Calculated properties

crystal & symmetry & theory & remark & net magnetization [μ_B/atom] \\
\hline
Br6 Cu2 Ti1 & P-3 & r2SCAN & - & 0.0 \\
LiMn2AgAs2 & P4/nmm & r2SCAN & - & 0.0 \\
Cs1 N2 Ta1 & I-42d & r2SCAN & - & 0.0 \\
Au3 Ho1 & C2/m & PBE & 4f moments left out & 0.0 \\
double perovskite Rb2AgSbCl6 & - & r²SCAN+rVV10 & - & 0.0 \\
Bi1 I1 & P21/m & r²SCAN+rVV10 & - & 0.0 \\
ZnBeS2 & Cm & r2SCAN & - & 0.0 \\
HgIn2SeS3 & Ima2 & r²SCAN+rVV10 & - & 0.0 \\
Cl6 O3 P2 & P1 & r²SCAN+D4 & - & 0.0 \\
Rb1 Sb1 Zn1 & P4/nmm & r2SCAN & - & 0.0 \\
Gd1 Ge1 Zn1 & P63/mmc & r2SCAN & - & 0.0 \\
Al1 Ca1 H6 Li1 O6 & P1 & r²SCAN+rVV10 & - & 0.0 \\
Fe1 I1 Ni1 O6 & P42nm & r²SCAN+U & - & 0.3 \\
Li3PS4 & I-42m & r²SCAN+rVV10 & - & 0.0 \\
anti-Ruddlesden–Popper Ba4As2O & - & r²SCANh & - & 0.0 \\
Bi2 Cd1 S4 & I-42d & r²SCAN+rVV10 & - & 0.0 \\
Ag1 F3 Mn1 & R-3c & r²SCAN+U & - & 0.0 \\
O3 Yb2 & R-3c & r²SCAN+rVV10 & - & 0.4 \\
matlockite-type BiOBr & - & r²SCANh & - & 0.0 \\
Ag1 Se1 Tl1 & P4/nmm & r²SCANh & - & 0.0 \\
K2 Ni1 Se4 Si1 & P1 & r²SCAN+rVV10 & - & 0.0 \\
Cs3 Mo2 S10 Sc3 & C2/m & r²SCAN+rVV10 & - & 0.0 \\
B1 Na1 O5 Te1 & C2/c & r2SCAN & - & 0.0 \\
Be2 Cu1 Mn1 & Fm-3m & r2SCAN & - & 0.9 \\
Bi2 Ca1 Cs2 Sr1 & P21/m & r2SCAN & - & 0.0 \\
Fe11 Ga5 Mn4 & P4/m & r2SCAN & - & 2.0 \\
In5 Ir1 Sm1 & P4/mmm & r2SCAN & 4f moments left out & 0.0 \\
ilmenite CdSnO3 & R-3 & r²SCAN+U & - & 0.0 \\
Mn3Cu3GeAs2 & P4/nmm & r2SCAN & - & 0.0 \\
Fe4 Gd1 Y1 & R-3m & r2SCAN & - & 0.1 \\
Lu3 O7 Ta1 & R3m & r²SCANh & - & 0.0 \\
LiPtSb & F-43m & r2SCAN & - & 0.0 \\